Calculations on potassium hexachlorotantalate(IV) (P2$_1$/c) with r2SCAN+rVV10 yield a maximum local magnetic moment of 0.55 Bohr magnetons, a saturation magnetic polarisation J$_s$ of 0.05 T and an energy of the lowest non-ferromagnetic order relative to the ferromagnetic state of 2 meV per magnetic atom.
With r2SCAN+rVV10, we obtain for BeNi$_2$Mn$_2$ (I4/mmm) a maximum local magnetic moment of 3.54 Bohr magnetons, a saturation magnetic polarisation J$_s$ of 0.00 T and a magnitude of the spin polarization at the Fermi level of 0.0 %.
Calculations on RhMnGe (Ima2) with r2SCAN yield a maximum local magnetic moment of 3.93 Bohr magnetons and a magnitude of the spin polarization at the Fermi level of 36 %.
With r2SCAN+rVV10, we obtain for MnHfSb$_2$ (P-3m1) a maximum local magnetic moment of 4.02 Bohr magnetons, a saturation magnetic polarisation J$_s$ of 0.53 T, a magnitude of the spin polarization at the Fermi level of 8 % and an energy of the lowest non-ferromagnetic order relative to the ferromagnetic state of 21 meV per magnetic atom.
Calculations on NiNaSe (P4/nmm) with r2SCAN+rVV10 yield a maximum local magnetic moment of 0.90 Bohr magnetons, a saturation magnetic polarisation J$_s$ of 0.22 T, a magnitude of the spin polarization at the Fermi level of 100 % and an energy of the lowest non-ferromagnetic order relative to the ferromagnetic state of 7 meV per magnetic atom.
With r2SCAN, we obtain for Ir$_2$Eu$_2$AsP (Pmc2$_1$) a maximum local magnetic moment of 6.68 Bohr magnetons, a saturation magnetic polarisation J$_s$ of 1.24 T, a magnitude of the spin polarization at the Fermi level of 69 % and an energy of the lowest non-ferromagnetic order relative to the ferromagnetic state of 2 meV per magnetic atom.
With r2SCAN+rVV10, we obtain for MoZrI$_7$ (C2/m) a maximum local magnetic moment of 2.17 Bohr magnetons, a saturation magnetic polarisation J$_s$ of 0.00 T and an energy of the lowest non-ferromagnetic order relative to the ferromagnetic state of -243 meV per magnetic atom.
With r2SCAN, we obtain for Os$_2$UCa$_2$ (P4/mbm) a maximum local magnetic moment of 0.88 Bohr magnetons, a saturation magnetic polarisation J$_s$ of 0.17 T, a magnitude of the spin polarization at the Fermi level of 32 % and an energy of the lowest non-ferromagnetic order relative to the ferromagnetic state of 41 meV per magnetic atom.
With r2SCAN, we obtain for PuRbO$_4$ (P4/mmm) a maximum local magnetic moment of 1.03 Bohr magnetons, a saturation magnetic polarisation J$_s$ of 0.00 T and an energy of the lowest non-ferromagnetic order relative to the ferromagnetic state of -26.5 meV per magnetic atom.
With PBE, we obtain for Pt$_8$Gd (I4/mmm) a maximum local magnetic moment of 6.91 Bohr magnetons, a saturation magnetic polarisation J$_s$ of 0.00 T, a magnitude of the spin polarization at the Fermi level of 0.0 % and an energy of the lowest non-ferromagnetic order relative to the ferromagnetic state of 0.0 meV per magnetic atom.
Calculations on VYNaO$_4$ (P-42$_1$m) with HSE06 yield a maximum local magnetic moment of 0.70 Bohr magnetons, a saturation magnetic polarisation J$_s$ of 0.00 T and an energy of the lowest non-ferromagnetic order relative to the ferromagnetic state of -43 meV per magnetic atom.
With r2SCAN+U, we obtain for Rb3Co2O5 (Cm) (remark: the magnetic order is undecided) a maximum local magnetic moment of 2.87 Bohr magnetons, a saturation magnetic polarisation J$_s$ of 0.05 T and an energy of the lowest non-ferromagnetic order relative to the ferromagnetic state of -276.3 meV per magnetic atom.
Calculations on MnNaH$_3$ (Pm-3m) with r2SCAN yield a maximum local magnetic moment of 3.24 Bohr magnetons, a saturation magnetic polarisation J$_s$ of 0.96 T and a magnitude of the spin polarization at the Fermi level of 53 %.
Calculations on Li$_2$KS$_2$ (I4/mmm) with PBE yield a maximum local magnetic moment of 0.23 Bohr magnetons, a saturation magnetic polarisation J$_s$ of 0.00 T and an energy of the lowest non-ferromagnetic order relative to the ferromagnetic state of -10 meV per magnetic atom.
With r2SCAN+U, we obtain for NbMnO$_4$ (P-1) a maximum local magnetic moment of 3.33 Bohr magnetons, a saturation magnetic polarisation J$_s$ of 0.00 T and an energy of the lowest non-ferromagnetic order relative to the ferromagnetic state of -17 meV per magnetic atom.
With r2SCAN, we obtain for Cd3CrTe4 (I-42m) a maximum local magnetic moment of 3.70 Bohr magnetons, a saturation magnetic polarisation J$_s$ of 0.17 T, a magnitude of the spin polarization at the Fermi level of 100 % and an energy of the lowest non-ferromagnetic order relative to the ferromagnetic state of 27 meV per magnetic atom.
Calculations on Ni$_5$Na$_{11}$O$_{16}$ (Cm) with r2SCAN+U yield a maximum local magnetic moment of 0.76 Bohr magnetons, a saturation magnetic polarisation J$_s$ of 0.04 T and an energy of the lowest non-ferromagnetic order relative to the ferromagnetic state of 1 meV per magnetic atom.
Calculations on CoNiO$_4$ (P2/m) with r2SCAN yield a maximum local magnetic moment of 0.84 Bohr magnetons, a saturation magnetic polarisation J$_s$ of 0.00 T and an energy of the lowest non-ferromagnetic order relative to the ferromagnetic state of -28 meV per magnetic atom.
Calculations on InFeZnO$_4$ (P3m1) with r2SCAN+U+rVV10 yield a maximum local magnetic moment of 3.80 Bohr magnetons, a saturation magnetic polarisation J$_s$ of 0.00 T and an energy of the lowest non-ferromagnetic order relative to the ferromagnetic state of -213 meV per magnetic atom.
With r2SCAN, we obtain for Fe$_2$Mn$_2$O$_5$ (C2/m) a maximum local magnetic moment of 3.91 Bohr magnetons and an energy of the lowest non-ferromagnetic order relative to the ferromagnetic state of -273 meV per magnetic atom.
Calculations on Be$_2$Mn$_2$RbP$_3$ (P4mm) with r2SCAN+rVV10 yield a maximum local magnetic moment of 3.55 Bohr magnetons, a saturation magnetic polarisation J$_s$ of 0.00 T and an energy of the lowest non-ferromagnetic order relative to the ferromagnetic state of -344 meV per magnetic atom.
Calculations on Be3MnN3 (Cmcm) with r2SCAN yield a maximum local magnetic moment of 3.20 Bohr magnetons and a saturation magnetic polarisation J$_s$ of 0.00 T.
Calculations on Mn2GeO4 (Fddd) with r2SCAN+U yield a maximum local magnetic moment of 4.15 Bohr magnetons, a saturation magnetic polarisation J$_s$ of 0.00 T and an energy of the lowest non-ferromagnetic order relative to the ferromagnetic state of -32 meV per magnetic atom.
With r2SCAN, we obtain for MoScLa$_2$O$_6$ (R-3) a maximum local magnetic moment of 1.56 Bohr magnetons, a saturation magnetic polarisation J$_s$ of 0.00 T and an energy of the lowest non-ferromagnetic order relative to the ferromagnetic state of -14.6 meV per magnetic atom.